Task: estimate the r²SCAN result for SrIn8 (I4/mmm) (remark: metallic, and in good metals electrons carry most of the heat).
Answer: B/G 5.95, longitudinal sound velocity vL 2.63 km/s, vt 0.97 km/s, average sound velocity 1.11 km/s, TD 109 K and minimum lattice thermal conductivity 0.28 W m⁻¹ K⁻¹

Q: What does r²SCAN give for Al2GaSc2 (P4/mbm)?
A: The σ_abs/V for a small spherical nanoparticle in water at λ = 400–700 nm is 14 μm²/μm³ and the σ_abs/V for a small spherical nanoparticle in water at λ = 700–1350 nm is 5.0 μm²/μm³.